Formula	Case	Method	Remark	Host-core-aligned shift of the conduction band minimum (CBM) with doping [eV]	Unfolded weight at the conduction band edge Ec [%]	CBM weight on Cd [%]	CBM exchange splitting ΔEex (minority − majority) [eV]
F-43m 3C-SiC with Cd impurities filling 3.12% of the Si sites (N_Cd = 1.5×10²¹ cm⁻³)	periodically doped with neutral impurities, r2SCAN cell parameters from before doping, excluding SOC	HSE06 on r2SCAN geometries	not checked against measurements	0.181	92	3.6	0.022